## trigonal SnSiC (P-3m1, No. 164), +3% uniaxial strain along [1-100]
rVV10 results
average DOS within approximately ±0.2 eV of the Fermi level: 0.106 states/eV per atom